First-principles data

Co4FePd (space group Pmm2, orthorhombic) / DFT (PBEsol) / cell volume per atom: 11.4 A^3/atom
Y8Ni (space group P-62m) / DFT (PBEsol) / cell volume per atom: 28.0 A^3/atom
Cl4I2Rb2Sn (space group I4/mmm, tetragonal) / MACE-MPA-0 (machine-learned potential) / cell volume per atom: 36.8 A^3/atom
Ag3Ru4 (space group R-3m, rhombohedral), under biaxial strain of -2% in the (0001) plane / PET-MAD-S 1.6 (machine-learned potential) / cell volume per atom: 14.6 A^3/atom
cubic perovskite CsF3Mg, starting from the Pm-3m structure / r2SCAN meta-GGA / cell volume per atom: 14.8 A^3/atom
Al2CNTi4 (space group P-31m, trigonal), at 5 GPa / DFT (PBEsol) / cell volume per atom: 12.8 A^3/atom
Ir2Bi5O12 (space group C2/m) / DFT (PBEsol) / cell volume per atom: 14.4 A^3/atom
Cu6MnTa (space group P4/mmm, tetragonal) / DFT (PBEsol) / cell volume per atom: 12.6 A^3/atom